Simulation summary

monoclinic ZrO2 (P21/c), Se on O's site, charge +3, spin 1/2, on the O site with 3 Zr at a mean 2.09 Å, about C1 symmetry, nucleus: Zr with 7 O at 2.03 to 2.30 Å and 1 Se at 3.54 Å, 3.54 Å from the atom with the most spin / HSE06 (remark: this charge is never the stable one; the isotropic part is numerically unsure by about 3 MHz; the isotropic part lacks core polarization) / ⁹¹Zr isotropic hyperfine coupling constant -4.49 MHz
ordered Hf0.5Zr0.5O2 (#7), La_Zr-V_O complex, polar orthorhombic phase, Hf and Zr in alternate (001) planes, charge 0, spin 1/2, on the O site with 1 Hf and 2 Zr at a mean 2.11 Å, about C1 symmetry, nucleus: Zr with 6 O at 2.02 to 2.24 Å, 3.58 Å from the atom with the most spin / r²SCAN on HSE06 geometries (remark: the isotropic part is numerically unsure by about 3 MHz; the isotropic part lacks core polarization; in a test radical the isotropic part was over 25% off the all-electron value) / ⁹¹Zr isotropic hyperfine coupling constant -37.8 MHz
zircon (ZrSiO4), La_Zr-Y_Zr complex, charge 0, spin 1, about C1 symmetry, nucleus: Zr with 8 O at 2.05 to 2.30 Å, 2.12 Å from the atom with the most spin / DD-PBE0 on HSE06 geometries (remark: the defect's images may have set the spin's place; the isotropic part is numerically unsure by about 3 MHz; the isotropic part lacks core polarization) / ⁹¹Zr isotropic hyperfine coupling constant 5.53 MHz